Calculated properties

formula & space group & functional & result \\
\hline
orthorhombic C1 Cu1 Ti3 & Cmcm & r²SCAN & Ti–C nearest-neighbor distance 2.10 Å; Ti–Cu nearest-neighbor distance 2.59 Å \\
Pd4Pt3Ga & C2/m & r²SCAN & Pt–Ga nearest-neighbor distance 2.60 Å; NN Pd–Pd separation 2.73 Å; Pd–Pt nearest-neighbor distance 2.74 Å \\
tetragonal Au2 Ba1 Ga1 Sn1 & I-4m2 & r²SCAN & Au–Ga nearest-neighbor distance 2.74 Å; Au–Sn nearest-neighbor distance 2.74 Å; Ba–Au nearest-neighbor distance 3.60 Å \\
Rb2CdUTe4 & P2/m & r²SCAN+rVV10 & Cd–Te nearest-neighbor distance 3.02 Å; U–Te nearest-neighbor distance 3.07 Å; Rb–Te nearest-neighbor distance 3.55 Å \\
monoclinic Ba1 Ge1 Se3 & C2/m & r²SCAN+rVV10 & Ge–Se nearest-neighbor distance 2.30 Å; Ba–Se nearest-neighbor distance 3.34 Å \\
orthorhombic B1 Mg2 O5 Rh1 & Pbam & r²SCAN & B–O nearest-neighbor distance 1.36 Å; Mg–O nearest-neighbor distance 1.96 Å; Rh–O nearest-neighbor distance 2.03 Å \\
tetragonal Li2 N4 Np1 Pu1 & I-4m2 & r²SCAN & Np–N nearest-neighbor distance 2.16 Å; Li–N nearest-neighbor distance 2.20 Å; Pu–N nearest-neighbor distance 2.26 Å \\
rhombohedral Cs3 I8 Pb1 Tl3 & R-3m & r²SCAN+rVV10 & Pb–I nearest-neighbor distance 3.26 Å; Tl–I nearest-neighbor distance 3.49 Å; Cs–I nearest-neighbor distance 3.78 Å \\
C14 Laves phase ScTc$_2$ & - & r²SCAN & NN Tc–Tc separation 2.52 Å; Sc–Tc nearest-neighbor distance 3.05 Å \\
monoclinic O10 Re2 Y3 & C2/m & r²SCAN & Re–O nearest-neighbor distance 1.86 Å; Y–O nearest-neighbor distance 2.25 Å \\
tetragonal C1 Cu1 Ir1 La2 & P4/mmm & r²SCAN & Ir–C nearest-neighbor distance 1.92 Å; La–C nearest-neighbor distance 2.67 Å; La–Cu nearest-neighbor distance 3.29 Å \\
orthorhombic Ag1 Fr1 Pa1 S3 & Cmcm & r²SCAN+rVV10 & Ag–S nearest-neighbor distance 2.50 Å; Pa–S nearest-neighbor distance 2.77 Å; Fr–S nearest-neighbor distance 3.57 Å \\